Q: What does WC give for Hg$_{6}$Mg$_{4}$Te$_{5}$S$_{3}$Se$_{2}$ (C2)?
A: The calculated band gap E$_{g}$ is 0.00 eV.

Task: estimate the PBEsol result for AlMo$_{2}$Ti (110) (F$\bar{4}$3m) (8.8 Å film).
Answer: density of states within about 0.2 eV of the Fermi energy 0.747 states/eV per atom

Task: estimate the PET-MAD-S 1.6 (machine-learned potential) result for a Zr substitutional on La (Zr$_{\mathrm{La}}$) in lanthanum yttrium oxide (LaYO$_{3}$) (P$\bar{6}$m2) (1 in 6).
Answer: substitution energy E$_{sub}$ 0.37 eV

Q: What does r2SCAN give for the neutral N self-interstitial (N$_{\mathrm{i}}$) in Ti$_{6}$CN (P$\bar{3}$1c) (48-atom cell)?
A: The density of states within about 0.4 eV of the Fermi energy is 0.812 states/eV per atom.

Task: estimate the PBEsol result for indium antimonide (InSb) (P4/nmm).
Answer: a-axis length 4.811 Å, unit cell dimension c 4.753 Å, ρ 7.141 g/cm³, mean nearest-neighbour distance 3.005 Å and Sb–neighbour distance averaged over the 4 closest atoms 3.005 Å
As measured, InSb (cubic, F-43m) has a density of 5.775 g/cm³ (300 K).

Task: estimate the HISS result for the (11-20) surface of Mg2Cd3S5 (R-3m) (3.8 Å film).
Answer: calculated direct band gap 2.770 eV

Task: estimate the PBEsol result for a neutral Te-on-P antisite in La4GePTe2 (P2/m) (32-atom cell, from the pure elements).
Answer: ΔE$_{f}$ -0.04 eV

Q: What does PBEsol give for Y5Bi4S (I4/m)?
A: The lowest q = 0 optical phonon frequency ν$_{opt}$ (minus sign if imaginary) is 36.68 cm^-1.

Q: What does vdW-DF-cx give for δ′-strontium metasilicate (remark: doubtful: it includes the strain energy of another functional's geometry)?
A: The formation energy per atom is -3.21 eV/atom.
As measured, SrSiO3 (C2/c) has a formation enthalpy of -1633.9 kJ/mol (298 K).

Q: What does HSE06 give for Ga$_{2}$Zn$_{2}$LaCa$_{2}$ (11$\bar{2}$0) (R$\bar{3}$m) (6.6 Å film)?
A: The electron work function is 3.51 eV.

Task: estimate the r2SCAN result for Mo$_{2}$VB$_{2}$ (P4/mbm).
Answer: a-axis length 5.878 Å, unit cell dimension c 3.122 Å, ρ 8.144 g/cm³, mean nearest-neighbour distance 2.159 Å and closest atom–atom distance 1.877 Å

Task: estimate the r2SCAN+SOC result for the (010) surface of imiterite (Ag2HgS2) (P21/c) (15.7 Å film).
Answer: ionization potential (IP) 5.64 eV